Relaxed structures from a DFT study of interstitial Cu at the Al core of the 30° Shockley partial in AlSb (F-43m)

They can include metastable forms and reference structures, such as a clean host or a free molecule. Learned potentials proposed many of the starting structures, and made any amorphous part.

The defect in the dipole's cell (Al288CuSb288, net moment 1 μB), relaxed in r2SCAN:
577
Lattice="23.3494 -21.4254 1.0394 22.1577 21.4254 -0.9375 0 0 17.4789" pbc="T T T"
Sb 13.611 10.241 -0.403
Al 16.154 11.119 -0.265
Al 31.293 11.155 -0.324
Sb 18.729 6.678 -0.214
Sb 26.308 6.673 -0.178
Al 21.256 7.561 -0.177
Al 28.818 7.568 -0.239
Sb 21.23 10.235 -0.19
Sb 28.79 10.237 -0.239
Al 23.754 11.127 -0.184
Sb 16.185 13.801 -0.237
Al 18.725 14.686 -0.157
Al 26.278 14.699 -0.175
Al 18.794 4.004 -0.143
Al 26.382 4.003 -0.118
Sb 23.76 13.801 -0.143
Sb 18.794 17.362 -0.065
Sb 26.31 17.373 -0.09
Al 16.55 0.445 0.037
Al 24.011 0.435 0.037
Al 21.33 18.278 -0.034
Sb 14.085 -0.479 0.097
Al 14.128 -3.156 0.287
Al 29.28 -3.116 0.255
Sb 31.912 -7.564 0.42
Sb 34.461 -3.916 0.416
Al 11.687 -6.838 0.5
Al 34.443 -6.624 0.525
Sb 11.694 -4.211 0.507
Sb 9.139 -7.619 0.65
Al 6.659 -3.132 0.784
Al 37.025 -3.103 0.9
Sb 6.729 -0.445 0.968
Al 4.271 0.477 1.054
Sb 44.885 -0.465 1.172
Al 42.392 0.439 1.233
Sb 37.242 -0.443 1.342
Sb 4.606 3.139 1.324
Al 7.18 4.001 1.404
Sb 7.237 6.684 1.498
Al 37.563 4.089 1.554
Sb 35.016 3.319 1.666
Sb 37.62 6.744 1.652
Al 9.79 7.54 1.697
Sb 12.434 3.064 1.82
Al 32.576 7.631 1.815
Sb 32.569 10.287 1.837
Al 12.343 11.16 1.758
Al 14.961 3.993 1.946
Sb 14.909 6.673 1.864
Sb 30.087 6.692 1.94
Sb 17.43 10.238 1.934
Al 30.149 4.022 2.005
Sb 22.525 6.671 2.015
Al 17.444 7.56 1.957
Al 25.043 7.562 2.006
Sb 25.013 10.233 1.997
Al 19.963 11.123 1.992
Al 27.528 11.125 1.954
Sb 19.981 13.8 2.032
Sb 27.524 13.793 1.992
Sb 10.409 -0.662 2.081
Sb 20.077 3.111 2.063
Sb 27.652 3.111 2.071
Al 22.595 3.998 2.078
Al 22.508 14.697 2.051
Sb 22.561 17.373 2.144
Al 25.086 18.284 2.12
Sb 25.311 -0.459 2.218
Sb 32.813 -0.419 2.179
Al 12.795 0.429 2.24
Al 20.245 0.443 2.232
Al 27.818 0.439 2.179
Sb 17.744 -0.452 2.271
Sb 20.368 -18.303 2.403
Al 22.902 -17.391 2.368
Sb 22.986 -14.716 2.441
Al 22.995 -6.688 2.447
Sb 22.935 -4.015 2.373
Al 17.878 -3.124 2.394
Al 25.456 -3.129 2.379
Al 17.973 -13.797 2.494
Al 25.519 -13.823 2.454
Sb 17.978 -11.13 2.528
Sb 25.547 -11.145 2.482
Al 28.082 -10.259 2.531
Al 20.497 -10.246 2.481
Sb 20.475 -7.574 2.462
Sb 28.081 -7.577 2.5
Al 15.424 -6.7 2.541
Sb 15.377 -4.029 2.482
Sb 30.583 -3.998 2.481
Al 33.117 -3.073 2.545
Al 35.157 0.765 2.529
Al 30.615 -6.683 2.581
Al 10.402 -3.256 2.645
Sb 33.164 -11.186 2.687
Al 12.939 -10.283 2.667
Sb 12.927 -7.627 2.7
Sb 35.717 -7.566 2.739
Al 7.877 -6.74 2.849
Sb 7.889 -4.082 2.921
Al 38.269 -6.721 2.978
Sb 38.33 -4.041 3.066
Al 8.181 0.439 3.084
Al 40.895 -3.167 3.17
Sb 3.07 -0.459 3.238
Al 0.582 0.454 3.3
Sb 41.165 -0.497 3.404
Al 38.661 0.33 3.507
Sb 8.494 3.081 3.579
Sb 38.73 3.045 3.725
Al 11.074 3.905 3.939
Sb 11.072 6.612 3.911
Al 36.367 7.623 3.854
Cu 35.997 2.627 3.967
Al 33.865 4.178 4.021
Sb 33.836 6.812 3.999
Al 13.607 7.544 4.025
Sb 13.611 10.241 3.97
Al 31.305 11.156 4.038
Al 28.822 7.581 4.129
Sb 28.795 10.249 4.128
Al 16.152 11.124 4.108
Sb 16.176 13.808 4.14
Sb 16.259 3.106 4.17
Sb 31.425 3.119 4.175
Al 18.789 3.996 4.229
Al 26.379 4.003 4.247
Sb 18.725 6.672 4.156
Sb 26.314 6.676 4.188
Al 21.252 7.558 4.193
Sb 21.231 10.234 4.179
Al 23.755 11.128 4.186
Sb 23.767 13.804 4.224
Al 18.717 14.687 4.221
Al 26.288 14.703 4.193
Al 31.506 0.433 4.337
Sb 23.873 3.108 4.272
Sb 18.777 17.363 4.323
Sb 26.339 17.38 4.276
Al 21.313 18.276 4.343
Sb 21.54 -0.455 4.411
Sb 29.021 -0.462 4.41
Al 16.433 0.44 4.429
Al 24.043 0.438 4.393
Sb 24.156 -18.292 4.538
Al 21.662 -3.125 4.547
Sb 13.921 -0.47 4.521
Al 19.126 -17.389 4.607
Al 26.699 -17.388 4.555
Sb 26.777 -14.711 4.641
Al 21.729 -13.828 4.634
Sb 24.262 -7.583 4.641
Al 19.211 -6.689 4.648
Sb 19.152 -4.018 4.578
Sb 26.737 -4.024 4.587
Al 29.263 -3.126 4.63
Sb 19.195 -14.716 4.671
Al 29.321 -13.831 4.711
Sb 21.747 -11.15 4.664
Sb 29.358 -11.146 4.729
Al 24.275 -10.259 4.663
Al 16.722 -10.248 4.726
Sb 16.699 -7.581 4.713
Al 26.791 -6.699 4.67
Al 14.102 -3.139 4.66
Sb 14.215 -11.152 4.824
Al 31.899 -10.262 4.848
Sb 31.916 -7.564 4.79
Sb 34.49 -3.93 4.787
Al 11.643 -6.705 4.875
Al 34.453 -6.637 4.893
Sb 11.606 -4.027 4.887
Sb 9.136 -7.608 5.016
Al 6.706 -3.146 5.149
Al 37.073 -3.162 5.268
Sb 6.919 -0.464 5.28
Al 35.17 0.715 5.339
Al 4.41 0.454 5.392
Sb 44.823 -0.466 5.568
Al 42.326 0.433 5.644
Sb 37.451 -0.54 5.73
Sb 4.628 3.128 5.685
Al 7.193 3.996 5.756
Sb 7.244 6.681 5.857
Al 37.569 4.086 5.979
Sb 37.621 6.742 6.016
Al 9.794 7.539 6.062
Al 12.343 11.16 6.13
Sb 12.402 3.046 6.202
Sb 14.9 6.659 6.237
Al 32.567 7.646 6.199
Sb 32.565 10.299 6.213
Sb 35.061 3.262 6.295
Al 14.943 3.973 6.322
Al 30.136 4.028 6.338
Sb 30.08 6.698 6.309
Al 17.437 7.551 6.326
Sb 17.428 10.23 6.301
Al 27.528 11.121 6.325
Sb 20.082 3.112 6.431
Sb 27.642 3.111 6.436
Al 22.6 3.998 6.447
Sb 22.528 6.671 6.384
Al 25.045 7.56 6.373
Sb 25.012 10.232 6.366
Al 19.962 11.117 6.361
Sb 19.985 13.794 6.399
Sb 27.521 13.789 6.366
Al 22.511 14.695 6.417
Sb 32.958 -0.389 6.451
Sb 22.57 17.371 6.505
Al 25.094 18.287 6.479
Sb 17.769 -0.456 6.592
Sb 25.279 -0.462 6.608
Al 20.265 0.443 6.575
Al 27.775 0.439 6.583
Al 22.896 -17.391 6.726
Sb 22.93 -4.018 6.747
Al 12.646 0.411 6.721
Sb 20.361 -18.308 6.767
Sb 22.981 -14.715 6.812
Al 25.514 -13.818 6.824
Sb 20.472 -7.576 6.837
Al 22.992 -6.691 6.819
Sb 15.38 -4.033 6.834
Sb 30.598 -3.984 6.846
Al 17.88 -3.127 6.753
Al 25.449 -3.132 6.752
Al 17.974 -13.799 6.878
Sb 17.977 -11.132 6.905
Sb 25.547 -11.14 6.851
Al 28.084 -10.254 6.903
Al 20.496 -10.248 6.855
Sb 28.086 -7.571 6.869
Al 15.429 -6.703 6.9
Al 30.623 -6.673 6.949
Al 33.135 -3.053 6.89
Al 12.938 -10.285 7.013
Sb 12.93 -7.63 7.013
Sb 33.165 -11.187 7.056
Sb 35.714 -7.567 7.117
Al 7.873 -6.749 7.224
Al 10.384 -3.253 7.163
Sb 7.874 -4.092 7.318
Al 38.264 -6.724 7.368
Sb 38.314 -4.045 7.481
Al 40.871 -3.151 7.556
Sb 3.11 -0.454 7.552
Al 0.619 0.455 7.631
Al 8.024 0.468 7.564
Sb 10.395 -0.653 7.713
Sb 41.06 -0.472 7.825
Al 38.559 0.451 7.972
Sb 8.462 3.104 7.961
Sb 38.785 3.128 8.123
Al 36.372 7.624 8.229
Al 11.058 3.91 8.317
Sb 11.065 6.615 8.284
Sb 13.612 10.24 8.339
Sb 33.84 6.796 8.367
Al 13.602 7.544 8.395
Al 31.292 11.156 8.41
Sb 16.273 3.106 8.538
Sb 31.347 3.136 8.544
Al 33.768 4.156 8.484
Sb 18.729 6.677 8.525
Al 28.817 7.569 8.506
Sb 21.231 10.234 8.549
Sb 28.789 10.237 8.5
Al 16.155 11.115 8.478
Sb 16.188 13.796 8.511
Al 31.62 0.476 8.626
Sb 23.872 3.105 8.644
Al 18.795 4.004 8.596
Al 26.381 4.002 8.619
Sb 26.307 6.673 8.561
Al 21.256 7.56 8.562
Al 23.754 11.126 8.556
Sb 23.76 13.801 8.596
Al 18.725 14.687 8.586
Al 26.279 14.698 8.564
Sb 26.311 17.372 8.648
Sb 29.111 -0.448 8.742
Sb 18.794 17.364 8.68
Al 21.331 18.277 8.707
Sb 14.085 -0.478 8.837
Sb 21.504 -0.455 8.791
Al 16.55 0.445 8.777
Al 24.01 0.434 8.777
Sb 24.16 -18.291 8.895
Al 26.704 -17.39 8.911
Sb 19.139 -4.015 8.95
Al 21.651 -3.125 8.918
Al 19.142 -17.394 8.977
Sb 19.21 -14.717 9.046
Sb 26.781 -14.713 9.002
Al 21.732 -13.82 9.007
Sb 21.755 -11.144 9.034
Al 24.28 -10.253 9.034
Sb 24.269 -7.577 9.009
Al 19.201 -6.687 9.02
Al 26.797 -6.692 9.038
Sb 26.746 -4.015 8.954
Al 14.128 -3.156 9.027
Al 29.274 -3.118 8.995
Al 29.326 -13.839 9.075
Sb 29.359 -11.152 9.097
Al 16.712 -10.246 9.098
Sb 16.687 -7.578 9.086
Sb 14.197 -11.138 9.194
Al 31.899 -10.262 9.216
Sb 31.912 -7.564 9.161
Al 11.686 -6.838 9.239
Sb 11.694 -4.21 9.246
Sb 34.468 -3.914 9.159
Al 34.445 -6.623 9.263
Sb 9.139 -7.617 9.385
Al 6.66 -3.132 9.522
Al 37.029 -3.079 9.653
Sb 6.731 -0.445 9.706
Al 4.273 0.477 9.792
Sb 44.887 -0.467 9.913
Al 42.395 0.443 9.977
Sb 37.191 -0.415 10.108
Sb 4.605 3.14 10.06
Al 7.179 4.001 10.141
Sb 7.237 6.685 10.236
Al 37.583 4.085 10.341
Sb 37.622 6.743 10.393
Al 9.79 7.541 10.435
Al 12.343 11.164 10.498
Sb 12.434 3.064 10.56
Sb 35.078 3.259 10.566
Sb 14.909 6.673 10.604
Al 32.566 7.657 10.564
Sb 32.563 10.308 10.578
Al 14.961 3.993 10.687
Sb 30.085 6.689 10.682
Al 17.445 7.558 10.697
Al 25.043 7.561 10.747
Sb 17.432 10.235 10.675
Sb 25.013 10.233 10.736
Al 19.964 11.123 10.732
Al 27.528 11.125 10.694
Sb 27.524 13.793 10.731
Sb 10.409 -0.661 10.821
Sb 20.077 3.111 10.802
Sb 27.637 3.108 10.813
Al 22.595 3.997 10.817
Al 30.131 4.015 10.76
Sb 22.526 6.67 10.755
Sb 19.982 13.8 10.773
Al 22.509 14.696 10.791
Sb 32.742 -0.456 10.868
Al 27.819 0.437 10.921
Sb 22.564 17.372 10.884
Al 25.088 18.284 10.859
Sb 17.746 -0.452 11.011
Sb 25.312 -0.46 10.957
Al 12.795 0.429 10.98
Al 20.248 0.442 10.973
Sb 20.395 -18.301 11.134
Al 22.916 -17.391 11.099
Sb 22.934 -4.015 11.111
Al 17.879 -3.123 11.134
Al 25.454 -3.13 11.119
Sb 22.99 -14.715 11.18
Al 17.976 -13.799 11.244
Al 25.52 -13.824 11.192
Sb 25.546 -11.146 11.221
Al 20.497 -10.245 11.222
Sb 20.475 -7.574 11.202
Sb 28.074 -7.584 11.239
Al 22.995 -6.688 11.186
Sb 15.378 -4.027 11.221
Sb 30.566 -4.014 11.22
Sb 17.979 -11.131 11.27
Al 28.08 -10.263 11.27
Al 15.424 -6.698 11.281
Al 30.606 -6.693 11.321
Al 33.091 -3.085 11.274
Sb 33.165 -11.185 11.426
Al 12.938 -10.281 11.409
Sb 12.928 -7.625 11.439
Al 10.402 -3.255 11.384
Al 35.055 0.712 11.359
Sb 35.717 -7.561 11.48
Al 7.876 -6.738 11.586
Al 38.267 -6.712 11.72
Sb 7.889 -4.08 11.659
Sb 38.328 -4.031 11.81
Al 8.181 0.439 11.824
Al 40.89 -3.152 11.911
Sb 3.074 -0.459 11.976
Al 0.587 0.456 12.038
Sb 41.148 -0.481 12.141
Al 38.656 0.394 12.24
Sb 8.492 3.082 12.318
Sb 38.799 3.098 12.475
Al 36.365 7.623 12.595
Al 11.072 3.906 12.678
Al 33.856 4.195 12.746
Sb 11.072 6.613 12.651
Sb 33.826 6.832 12.736
Sb 13.611 10.244 12.709
Al 13.606 7.546 12.764
Al 16.151 11.127 12.847
Al 31.298 11.169 12.779
Sb 16.259 3.106 12.91
Sb 31.421 3.111 12.915
Sb 18.725 6.67 12.897
Sb 26.313 6.675 12.929
Al 21.253 7.557 12.933
Al 28.821 7.58 12.87
Sb 21.232 10.233 12.918
Sb 28.794 10.249 12.869
Al 23.756 11.127 12.926
Sb 16.177 13.811 12.878
Al 26.289 14.703 12.933
Sb 23.867 3.106 13.013
Al 18.79 3.996 12.969
Al 26.37 4.002 12.989
Sb 23.769 13.803 12.964
Al 18.717 14.691 12.959
Sb 26.339 17.38 13.016
Al 24.05 0.436 13.138
Al 31.519 0.415 13.077
Sb 18.777 17.368 13.058
Al 21.314 18.277 13.081
Sb 21.546 -0.454 13.153
Sb 29.025 -0.462 13.153
Al 16.434 0.44 13.169
Sb 24.162 -18.291 13.276
Al 19.144 -17.398 13.335
Al 26.702 -17.388 13.294
Sb 19.153 -4.017 13.318
Sb 26.734 -4.024 13.327
Al 21.663 -3.125 13.287
Sb 13.921 -0.469 13.261
Sb 19.215 -14.719 13.41
Sb 26.779 -14.711 13.38
Al 21.734 -13.821 13.373
Sb 21.752 -11.144 13.403
Al 24.278 -10.256 13.402
Sb 24.262 -7.58 13.38
Al 19.212 -6.687 13.388
Al 26.79 -6.699 13.41
Al 14.103 -3.138 13.4
Al 29.258 -3.125 13.37
Al 29.322 -13.83 13.451
Sb 29.359 -11.145 13.468
Al 16.723 -10.246 13.465
Sb 16.7 -7.579 13.452
Sb 31.917 -7.562 13.529
Sb 34.485 -3.912 13.52
Sb 14.215 -11.151 13.563
Al 31.901 -10.259 13.587
Al 11.644 -6.703 13.615
Al 34.451 -6.621 13.629
Sb 11.606 -4.025 13.627
Sb 9.134 -7.598 13.756
Al 6.706 -3.146 13.889
Al 37.067 -3.109 13.995
Sb 6.919 -0.464 14.02
Al 35.113 0.711 13.975
Al 4.41 0.454 14.132
Sb 44.826 -0.465 14.303
Sb 37.428 -0.479 14.448
Al 42.333 0.445 14.373
Sb 4.625 3.129 14.428
Al 7.191 3.997 14.497
Sb 7.244 6.682 14.597
Al 37.607 4.093 14.675
Sb 37.632 6.749 14.754
Al 9.794 7.54 14.801
Sb 12.401 3.046 14.941
Sb 35.119 3.236 14.858
Al 32.561 7.666 14.931
Al 12.342 11.166 14.868
Sb 14.899 6.659 14.976
Sb 30.082 6.693 15.047
Sb 17.428 10.231 15.04
Sb 32.561 10.315 14.951
Al 14.943 3.973 15.061
Al 30.125 4.018 15.069
Sb 22.528 6.671 15.124
Al 17.437 7.551 15.065
Al 25.045 7.56 15.114
Sb 25.012 10.232 15.107
Al 19.962 11.118 15.099
Al 27.528 11.122 15.065
Sb 19.985 13.795 15.136
Sb 27.52 13.789 15.107
Sb 32.966 -0.393 15.219
Sb 20.082 3.112 15.172
Sb 27.633 3.108 15.176
Al 22.599 3.998 15.19
Al 22.511 14.696 15.157
Sb 22.57 17.372 15.244
Al 25.094 18.288 15.219
Sb 17.77 -0.456 15.331
Al 20.266 0.443 15.314
Al 27.792 0.437 15.332
Sb 25.292 -0.461 15.354
Sb 20.384 -18.3 15.504
Al 22.909 -17.39 15.471
Sb 22.932 -4.016 15.487
Al 17.881 -3.126 15.492
Al 25.451 -3.131 15.494
Al 12.645 0.412 15.461
Sb 22.987 -14.713 15.551
Al 17.983 -13.795 15.606
Al 25.516 -13.816 15.564
Sb 17.982 -11.128 15.642
Sb 25.549 -11.139 15.591
Al 28.084 -10.255 15.642
Al 20.499 -10.243 15.593
Sb 20.474 -7.572 15.577
Sb 28.084 -7.574 15.608
Al 15.429 -6.702 15.639
Al 22.994 -6.688 15.559
Sb 15.381 -4.032 15.573
Sb 30.592 -3.992 15.583
Al 33.122 -3.047 15.627
Al 30.619 -6.677 15.687
Sb 33.166 -11.185 15.796
Al 12.938 -10.283 15.751
Sb 12.931 -7.628 15.752
Sb 35.712 -7.559 15.853
Al 10.384 -3.253 15.903
Al 7.873 -6.747 15.968
Al 38.261 -6.711 16.098
Sb 7.873 -4.091 16.06
Sb 38.312 -4.028 16.2
Al 40.872 -3.146 16.291
Sb 3.109 -0.453 16.291
Al 8.023 0.468 16.304
Al 0.618 0.457 16.368
Sb 10.395 -0.653 16.454
Sb 41.071 -0.469 16.553
Al 38.577 0.465 16.676
Sb 8.462 3.104 16.701
Sb 38.791 3.139 16.843
Al 33.772 4.149 16.961
Sb 11.064 6.615 17.024
Al 36.373 7.625 16.957
Al 11.058 3.91 17.056
Sb 33.843 6.791 17.082
Al 13.602 7.545 17.134
Sb 16.272 3.106 17.277
Sb 31.36 3.137 17.267
Al 31.653 0.479 17.383
Sb 23.873 3.106 17.386
Sb 21.505 -0.454 17.531
Sb 29.137 -0.445 17.501
Sb 24.158 -18.29 17.646
Al 19.148 -17.389 17.705
Al 26.703 -17.39 17.657
Sb 26.78 -14.713 17.744
Al 21.735 -13.817 17.743
Sb 24.271 -7.575 17.75
Sb 19.14 -4.014 17.69
Sb 26.751 -4.012 17.695
Al 21.652 -3.125 17.658
Sb 19.214 -14.713 17.779
Al 29.326 -13.839 17.816
Sb 29.359 -11.152 17.837
Sb 21.757 -11.142 17.773
Al 24.282 -10.251 17.773
Al 16.713 -10.246 17.833
Sb 16.687 -7.577 17.825
Al 19.202 -6.686 17.759
Al 26.8 -6.689 17.778
Sb 14.198 -11.137 17.933
Al 31.899 -10.262 17.956
